Task: estimate the TASK result for C substituting for O, with H added, near the a-HfO2/a-In3GaZn2O8 interface (at a depth of 0.5 Å in amorphous In3GaZn2O8 from interface 1) (remark: one site in one model; one charge is only metastable; the glass itself may hold the carrier; the passivant doesn't stay bonded at the defect; includes a wider rearrangement of the stack; the same calculation in HSE06 missed its lab check).
Answer: thermodynamic transition level ε(+3/+2) relative to the valence band maximum of amorphous In3GaZn2O8 2.34 eV

Q: What does DFT (r2SCAN) give for N_O defect near the interface between amorphous Al2O3 and the amorphous In3GaZn2O8 beneath it (at a depth of 0.1 Å in amorphous In3GaZn2O8 from interface 1) (remark: one site in one model; one charge is only metastable; the glass itself may hold the carrier; includes a wider rearrangement of the stack; an unsure charge correction; its depth differs with its charge; the same calculation in HSE06 missed its lab check)?
A: The thermodynamic transition level ε(+3/+2) relative to the valence band maximum of amorphous In3GaZn2O8 is 1.47 eV.